| Formula | Case | Method | Remark | Result |
|---|---|---|---|---|
| otherwise clean InN(11-20) surface | reaction H2O(g) + CH3* → OH* + CH4(g) (exchange with a surface group; the molecule's H atom bonds to the surface group's C atom, and the rest of the molecule stays on the surface) at a surface In atom, neighbouring N site occupied by H, cell area 1.40 nm² | RPBE//r²SCAN+rVV10 | not checked against measurements | ΔE_ads before reaction (negative if bound) -0.74 eV; reaction energy ΔE, separated reactants → separated products -0.19 eV |
| reaction Al(N(CH3)2)(CH3)2* → Al(N(CH3)2)(CH3)* + CH3* on Al-terminated D023-ZrAl3(110) | - | harmonic transition-state theory on r²SCAN+rVV10//rev-vdW-DF2 | the same calculation in rev-vdW-DF2 missed its lab check on barriers; no saddle, as the path falls straight to the products | log10(k1/s⁻¹), forward step, T = 200 °C 13.0; log10(k1/s⁻¹), forward step, T = 300 °C 12.9; log10(k1/s⁻¹), forward step, T = 400 °C 12.9; log10 of the reverse reaction rate per site in s⁻¹ at unit coverages and 300 °C 11.2; log10 of the reaction probability per incident gas molecule at 300 °C 0.0 |